Calculated properties

* Fe2Ni [Pnma], (001) surface, 11.3 Å film: DFT (r2SCAN) workfunction 4.2 eV
* Fe1 Pt4(100) surface [#87], 9.2 Å film: hybrid DFT (HSE06) workfunction 5.0 eV
* D022 TaNi₃(100) surface, 3.6 Å film: DFT (PBEsol) workfunction 4.7 eV
* Hf1 Pt1 Ru1 Si2(100) surface [#119], 3.9 Å film: DFT (r2SCAN) workfunction 4.6 eV
* Ca1 Co1 Sb2(101) surface [#129], 7.8 Å film: DFT (r2SCAN) workfunction 4.5 eV
* Au3AgZn4 [R-3m], (11-20) surface, 11.0 Å film: hybrid DFT (HSE06) workfunction 4.6 eV
* Co2 La1(112̄0) surface [#191], 5.8 Å film: hybrid DFT (HSE06) (remark: doubtful) workfunction 2.8 eV
* Ni3 Ta2(110) surface [#129], 8.9 Å film: DFT (r2SCAN) workfunction 4.8 eV
* Ag1 Ni2 Sn1(100) surface [#40], 8.8 Å film: MS0 workfunction 4.6 eV
* Cu4 Ni1 Pt5(110) surface [#123], 5.8 Å film: hybrid DFT (HSE06) (remark: doubtful) workfunction 5.1 eV
* Ba1 Mg3(110) surface [#225], 11.0 Å film: TM workfunction 2.4 eV
* C1 Si5 Sn2(010) surface [#8], 5.8 Å film: DFT (PBEsol) workfunction 4.6 eV